Computed values

crystal, space group, system, method, remark, "κL (⊥ c, 300 K) [W/m·K]", κL ∥ c at 300 K [W/m·K]
4H-SiC, P63mc, "H on C's site, 4H polytype, quasi-cubic (k) C site, charge +1, H relaxed off the site, no free-carrier scattering, 1e20 defects/cm³", HSE06 (partly with r2SCAN force constants) + T-matrix and Boltzmann transport, "the same calculation in r2SCAN missed its lab check on dopants that give free carriers; the defect's scattering is probably a little low; from a small supercell, whose images affect the defect strongly; rough, as an atom is too loosely held to be harmonic", 129, 109